First-principles data

Q: What does r2SCAN-D4//ωB97X-D3(BJ) give for the gas-phase dissociative ionization e⁻ + SiH2FI → SiH2F + I⁺ + 2 e⁻ (remark: not checked against measurements)?
A: The thermochemical threshold energy at 0 K is 13.59 eV.

Q: What does HSE06 ΔSCF on r2SCAN geometries give for an oxygen divacancy (V(O)–V(O)) in argutite (GeO2) (charge 0, atom: Ge with 3 O at 1.87 to 1.96 Å, 1.3 Å from the defect) (remark: such values missed their lab check)?
A: The core-level Ge 2p binding-energy shift (relative to the perfect crystal) is -0.82 eV.

Q: What does RPBE give for As (Si site) at the Si-term. CoSi2(111)/Si-term. 3C-SiC(111) coincidence interface (one impurity atom per 1.10 nm², near-coincidence match of 9:13 surface cells, in-plane rotation 13.9°, misfit accommodated by straining SiC 1.5% and 1.5%) (remark: the same calculation in r2SCAN missed its lab check; an idealized interface, with no sites tried inside the SiC; includes a transfer of charge that parted faces wouldn't have)?
A: The Rice-Wang change in the work of separation per solute atom (negative if embrittling) (solute on the SiC fracture surface) is -1.14 eV.

Task: estimate the r2SCAN ΔSCF on r2SCAN+rVV10 geometries result for an F atom (bonded to 2 Ru of the surface) of reacted CF2 (split into CF (on Ru) and F (on Ru)) on 0.25 ML O(hcp)/Ru(0001)-(2×2) (surface concentration Γ = 0.99 nm⁻²) (remark: its lab check passed, but had no case like this; other products may be lower).
Answer: core-level F 1s binding energy (from the Fermi level, calibrated to one measured line) 682.81 eV

Q: What does r2SCAN ΔSCF on r2SCAN+rVV10 geometries give for a Ga atom (bonded to 3 Cl, and to N of the surface) of intact adsorbed GaCl3 on Si3N4(0001) (β phase, NH2: 6.0 nm⁻², NH: 6.0 nm⁻²) (surface concentration Γ = 0.67 nm⁻²) (remark: its lab check passed, but had no case like this; its calibration, in a metal, may not carry over)?
A: The core-level Ga 2p3/2 binding energy (from the vacuum level of the adsorbate-free surface, calibrated to one measured line) is 1122.46 eV.

Task: estimate the DD-r2SCAN result for the vacancy-Al pair (V(Zn)–Al(Zn)) in ZnO (energetically preferred configuration in each charge state) (remark: not checked against measurements).
Answer: lowest principal value of the elastic dipole (positive if it expands the crystal) (charge 0) -1.8 eV, middle principal value of the elastic dipole (positive if it expands the crystal) (charge 0) -1.5 eV and highest principal value of the elastic dipole (positive if it expands the crystal) (charge 0) 0.4 eV

Q: What does r2SCAN+rVV10 give for O-deficient monoclinic ZrO2 (P21/c) with 1.56% of O sites vacant and uncompensated (constrained to polar-phase (111) (ε_biaxial = 0%), own most stable orientation, Zr32O63 per cell) (remark: the monoclinic phase is strongly distorted)?
A: The mean Bader charge of Zr is 2.65 e and the mean Bader charge of O is -1.35 e.

Q: What does rev-vdW-DF2 give for surface decomposition of RuH2* to RuH* + H* on the Al termination of RuAl(100) (remark: this method puts whole depositions too far uphill)?
A: The reaction energy (each species adsorbed separately) is 0.81 eV.

Q: What does RPBE give for the Σ3 (441)/(225)[1-10] asymmetric tilt grain boundary in CsCl-type NiAl (remark: not checked against measurements; a lower structure may exist)?
A: The grain boundary energy is 0.688 J/m².

Task: estimate the r2SCAN+rVV10 result for a single W adatom on W(110) with Pb in a quarter of its top layer (remark: the adatom is metastable, as it's lower once it enters or rearranges the surface; the added element's arrangement is assumed).
Answer: distance to the nearest W atom (at its lowest site) 2.48 Å, height above the clean surface's outermost atom (at its lowest site) 1.01 Å, Bader charge (at its lowest site) -0.20 e and magnitude of its Hirshfeld spin moment (at its lowest site) 0.00 μB

Task: estimate the HSE06 result for interstitial Fe in 2H-WSe2 (P63/mmc).
Answer: distance from the Fe atom to its nearest neighbour, Se (charge +2) 2.33 Å, distance from the Fe atom to its nearest neighbour, Se (charge +1) 2.29 Å and distance from the Fe atom to its nearest neighbour, Se (charge 0) 2.30 Å

Q: What does DD-r2SCAN give for a monovacancy (V(Ge)) in Ge (total spin moment of 1 μB in the -3 charge state and 0 μB in the -4 charge state) (remark: one charge would lose its carrier to a band)?
A: The transition level above valence band (-3/-4) is 0.73 eV and the transition level below conduction band (-3/-4) is -0.02 eV.

Task: estimate the r2SCAN result for Nb on Ge's site in GeSi3 (P-4m2) (an ordered alloy).
Answer: distance from the Nb atom to its nearest neighbour, Si (charge +1) 2.45 Å, displacement of the Nb atom from the lattice site (charge +1) 0.89 Å, distance from the Nb atom to its nearest neighbour, Si (charge 0) 2.48 Å, displacement of the Nb atom from the lattice site (charge 0) 0.60 Å, distance from the Nb atom to its nearest neighbour, Si (charge -1) 2.50 Å and displacement of the Nb atom from the lattice site (charge -1) 0.02 Å

Task: estimate the ωB97M-V/SMD//B3LYP-D4 result for aqueous Ge-O scission with HCl as the etching species (GeF3-OGe(OH)3 cluster for GeO2) (reactants plus 3 explicit H2O, preformed etchant complex conc. 1 M, associative mechanism) (remark: this method missed its lab check).
Answer: gas-phase electronic part of the Gibbs energy barrier at 25 °C -9.8 kJ/mol, continuum solvation part of the Gibbs energy barrier at 25 °C 32.4 kJ/mol, zero-point part of the Gibbs energy barrier at 25 °C 0.1 kJ/mol, thermal enthalpy part of the Gibbs energy barrier at 25 °C -2.4 kJ/mol and entropic (-TΔS) part of the Gibbs energy barrier at 25 °C 4.4 kJ/mol

Q: What does HSE06 + Boltzmann transport with a constant mean free path give for CaRh2Ge2 (No. 139) (crystal structure from r2SCAN) (remark: the same calculation in r2SCAN missed its lab check; the mean Hall coefficient's sign depends on the scattering that is assumed)?
A: The apparent carrier density from the size of the mean Hall coefficient at 295 K is 12.2 ×10²² cm⁻³ and the Hall mobility at 295 K per nm of mean free path is 0.276 cm²/(V s).

Task: estimate the HSE06 result for Zr on Ga's site in alpha-Ga2O3 (R-3c) (with the pure elements as reservoirs) (remark: a hybrid suits this metal reservoir poorly; not checked against measurements).
Answer: formation energy with Fermi level in mid gap -4.56 eV, most stable charge with Fermi level in mid gap 1 e and formation energy with Fermi level at valence band top (charge +1) -6.88 eV

Task: estimate the HSE06 result for Cl at an interstitial site (Cl(i)) in Si (total spin moment of 0 μB in the +1 charge state and 1 μB in the 0 charge state) (remark: depends on the cell's size; such barriers missed their lab check, and real ones can be far lower).
Answer: Marcus capture barrier (electron capture at charge +1) 0.01 eV

Task: estimate the r2SCAN result for the Al-doped Σ3 (111)[1-10] coherent twin grain boundary of fcc Ir (number of solute atoms per unit GB area = 1.3 nm⁻²) (remark: this method missed its lab check).
Answer: segregation energy from its most stable site in bulk Ir (negative if bound) (most stable site) -0.15 eV

Q: What does B2GP-PLYP-D3(BJ)//ωB97X-D3(BJ) give for the gas-phase dissociation Sn(OEt) → Sn + OEt (remark: not checked against measurements; an atom's spin-orbit lowering may be too small; a structure keeps a stray imaginary mode)?
A: The bond dissociation energy at 0 K is 3.21 eV.

Q: What does LAK on r2SCAN geometries give for an O atom (bonded to 2 Ga and 1 Zn; 2.66 Å from the defect) at an O vacancy holding one H (charge -1; as H on metal; the missing O was bonded to 1 In, 1 Ga and 1 Zn; nearest metals Ga at 2.0 Å, In at 2.1 Å, Zn at 2.4 Å, In at 3.2 Å and Zn at 3.5 Å) in amorphous In-Ga-Zn oxide (In:Ga:Zn = 1:1:4) (remark: such values missed their lab check; a learned potential made the glass; it may ionize in a larger cell; metals trap two of the electrons, and in HSE06 such forms are almost never as stable as charge +1)?
A: The quadrupole coupling C_Q of ¹⁷O is -3.66 MHz.

Q: What does scalar-relativistic r2SCAN give for a single gas-phase pair of neutral Cr and Pb atoms (minimum-energy electronic state among those found)?
A: The energy of the next electron configuration found above the lowest (2.4 Å apart) is 0.15 eV.

Q: What does HSE06 + Boltzmann transport with a constant mean free path give for Li2PtH2 (Immm) (r2SCAN structure, axes a < b < c) (remark: not checked against measurements)?
A: The transverse orbital magnetoresistance Δρ/ρ (averaged over three axes, with field times mean free path at 100 T nm) is 0.83 %, the transverse orbital magnetoresistance Δρ/ρ (averaged over three axes, with field times mean free path at 1000 T nm) is 25 %, the longitudinal orbital magnetoresistance Δρ/ρ (averaged over three axes, with field times mean free path at 100 T nm) is 0.77 % and the longitudinal orbital magnetoresistance Δρ/ρ (averaged over three axes, with field times mean free path at 1000 T nm) is 23 %.

Task: estimate the LAK on r2SCAN geometries result for an O atom (bonded to 3 Ga; 3.99 Å from the defect) at interstitial H (charge -1; as H on metal; nearest metals Ga at 1.6 Å, Ga at 2.2 Å, Ga at 3.0 Å, Zn at 3.1 Å and Zn at 3.3 Å) in a-GaZnO (Ga:Zn = 1:1) (remark: such values missed their lab check; a learned potential made the glass; usually not the lowest form at this charge).
Answer: quadrupole coupling C_Q of ¹⁷O 5.69 MHz

Q: What does rev-vdW-DF2 give for cyclo[CH2CHCHCHCHCH] adsorbed on Co(0001)?
A: The net Bader charge on the adsorbate is -0.48 e, the work function change on adsorption (one adsorbate per 0.85 nm²) is -1.10 eV and the highest harmonic wavenumber of the adsorbate is 3047 cm-1.

Task: estimate the transition-state theory on r2SCAN+rVV10 (no better than guessing on published processes) result for the initial uptake of tricarbonyl(2,3-dimethylbutadiene)ruthenium after the inhibitor acetylacetone (enol) (100 Pa; a full layer wherever it stays) on bare Ru(0001) vs. methylated a-SiO2 as a SiOCH model (2.8 nm⁻² Si-CH3, 1.4 nm⁻² OH) (precursor partial pressure 10 Pa) (remark: this method missed its lab check on sticking probabilities; first steps on ideal surfaces, not a film's selectivity; one patch of a glass that a learned potential made; the limits are for a further step that takes 1 s or no time; the slab may have a lower form; this approach missed its lab check on selectivity; uptake on Ru(0001) may be too high; uptake on SiOCH may be too low).
Answer: lower limit of log10 of the uptake rate on Ru(0001) over that on SiOCH (250 °C) -4.8, lower limit of log10 of the uptake rate on Ru(0001) over that on SiOCH (350 °C) -4.0, upper limit of log10 of the uptake rate on Ru(0001) over that on SiOCH (250 °C) -3.1 and upper limit of log10 of the uptake rate on Ru(0001) over that on SiOCH (350 °C) -1.4

Q: What does r2SCAN+rVV10 give for the etch step *HfF + HF(g) → *HfF-F + H (on 1 O) (HF splitting its H-F bond; once the site has reacted with 1 HF) on bare m-HfO2(-111) surface (1.31 nm² surface cell) (remark: the saddle covers only a later part of the step)?
A: The zero-point correction to the activation barrier (from the start of the path) is 0.00 eV and the zero-point correction to the transition-state energy (relative to the separated reactants) is 0.11 eV.

Q: What does RPBE give for Ni5Al3 (No. 65) (in the setting with a < b) (remark: not checked against measurements)?
A: The Fermi surface area summed over both spins is 23.6 Å⁻², the mean Fermi velocity is 3.92 ×10⁵ m/s and the density of states at the Fermi level is 0.547 states/(eV atom).

Q: What does LDA give for wurtzite-structure Al0.83Sc0.17N with 4.17% of its cation sites occupied by Y (zero stress, single Al38Sc8Y2N48 SQS, lowest-energy unconstrained switching path found, 48 f.u. reversed) (remark: not checked against measurements)?
A: The switching barrier is 74.4 meV per formula unit.

Q: What does HSE06 on r2SCAN geometries give for a Zn atom (neighbours O at 1.97, 1.99, 2.02, 2.13 and 2.25 Å; nearest metal Zn at 2.94 Å; 4.89 Å from the defect) at interstitial H (charge 0; as H on metal; nearest metals Zn at 1.7 Å, Zn at 1.8 Å, Zn at 3.0 Å, Zn at 3.1 Å and Zn at 3.3 Å) in amorphous Ga-Zn oxide (Ga:Zn = 1:5) (remark: a learned potential made the glass; the isotropic part lacks core polarization; this form is never the stable one in HSE06)?
A: The isotropic ⁶⁷Zn hyperfine coupling is -8.0 MHz, the principal ⁶⁷Zn hyperfine value (smallest in size) is -5.9 MHz, the principal ⁶⁷Zn hyperfine value (middle in size) is -8.7 MHz and the principal ⁶⁷Zn hyperfine value (largest in size) is -9.3 MHz.

Q: What does r2SCAN+rVV10 give for tetragonal Hf0.5Zr0.5O2:Al,Ta (P42/nmc, 6.25% Al and 6.25% Ta relative to all cations) (no applied stress, one SQS realization with cell contents Hf14Zr14Al2Ta2O64) (remark: not checked against measurements; the tetragonal cell is distorted, and is tetragonal only on average)?
A: The mean optical permittivity is 4.81.

Q: What does HSE06 give for the N-C pair (N(i)–C(i)) in 4H-SiC (4H polytype, charge 0, spin 1/2, about C1 symmetry, nucleus: Si with 4 C at 1.85 to 1.90 Å, 2.76 Å from the atom with the most spin) (remark: this charge is never the stable one)?
A: The net spin on the atom (in its Voronoi cell) is 0.040 electrons, the net s spin on the atom (in its PAW sphere) is 0.012 electrons, the net p spin on the atom (in its PAW sphere) is 0.021 electrons and the net d spin on the atom (in its PAW sphere) is 0.004 electrons.

Task: estimate the PW6B95-D3(BJ)//ωB97X-D3(BJ) result for the pre-reaction complex of the gas-phase protolysis RhCl(CO)2 + CH3CH(CH3)OH → Rh(CH3CH(CH3)O)(CO)2 + HCl (singlet state) (remark: not checked against measurements).
Answer: enthalpy at 298 K relative to the separated reactants -119.3 kJ/mol